{"compound": "OsTlBr6", "space_group": "R-3m", "system": "+1.5% uniaxial deformation along [11-20]", "method": "SevenNet-0 (machine-learned potential)", "V/N [Å³ per atom]": 35.6}